Ge3Sn [P2/m] / PET-OMat-S (machine-learned potential) (remark: without LO-TO splitting) / maximum zone-center phonon frequency (no LO-TO splitting): 263 cm⁻¹
MoSe$_{2}$, 2D sheet, at the lattice parameters of MoS$_{2}$ / DFT-PBEsol (remark: without LO-TO splitting) / maximum zone-center phonon frequency (no LO-TO splitting): 363 cm⁻¹
tetragonal Li$_{3}$Al [I4/mmm] / DFT-PBEsol (remark: without LO-TO splitting) / maximum zone-center phonon frequency (no LO-TO splitting): 396 cm⁻¹
HfNiGe2Si2 [F222] / SevenNet-0 (machine-learned potential) (remark: without LO-TO splitting) / maximum zone-center phonon frequency (no LO-TO splitting): 236 cm⁻¹